rock-salt RbF (Fm-3m), (001) surface, 14.4 Å film | AM05 | surface energy σ: 0.18 J/m2
(010) Cd2MnS3 surface (Imm2), 18.1 Å thick | GGA-PBEsol | surface energy σ: 0.43 J/m2
(100) Ru2Ir surface (Immm), 6.8 Å thick | RPBE (remark: doubtful: it includes the strain energy of another functional's geometry) | surface energy σ: 2.90 J/m2
rock-salt YN (Fm-3m), (001) surface, 12.1 Å film | PET-OMat-S (machine-learned potential) | surface energy σ: 1.01 J/m2
(11-20) GdLaO3 surface (P3m1), 3.8 Å thick | PET-OMat-S+D3(BJ) (machine-learned potential) | surface energy σ: 1.17 J/m2
InGaPAs (R3m), (11-20) surface, 8.3 Å film | SCAN (remark: doubtful: it includes the strain energy of another functional's geometry) | surface energy σ: 0.62 J/m2
(11-20) Al2NP surface (P3m1), 6.9 Å thick | GGA-PBEsol | surface energy σ: 0.47 J/m2
(010) Si4CGe3 surface (Cm), 3.7 Å thick | GGA-PBEsol (remark: doubtful: it includes the strain energy of another functional's geometry) | surface energy σ: 0.85 J/m2
(001) FeB-type manganese monoboride surface, 4.1 Å thick | GGA-PBEsol (remark: doubtful) | surface energy σ: 3.46 J/m2
(11-20) CSi3 surface (R3m), 5.1 Å thick | GGA-PBE | surface energy σ: 1.02 J/m2
Si2N2O (Cmc21), (110) surface, 18.9 Å film | PET-OMat-S (machine-learned potential) | surface energy σ: 1.87 J/m2
greenockite (cadmium monosulfide), (10-10) surface, 10.7 Å thick | PBE+D3(BJ) | surface energy σ: 0.53 J/m2
(110) Sc2AlN3 surface (I4/mmm), 4.4 Å thick | rev-vdW-DF2 (remark: doubtful: it includes the strain energy of another functional's geometry) | surface energy σ: 1.36 J/m2
AlCu (P4/mmm), (110) surface, 15.8 Å film | GGA-PBEsol | surface energy σ: 1.27 J/m2
(111) palladium surface, 15.7 Å thick | LDA (remark: doubtful: it includes the strain energy of another functional's geometry) | surface energy σ: 1.88 J/m2 [experiment: Pd (fcc, Fm-3m): mean surface energy = 2.1 J/m²]
(101) ordered Sc0.5Al0.5N surface (I4_1/amd), 7.7 Å thick | PET-OMat-S (machine-learned potential) | surface energy σ: 1.55 J/m2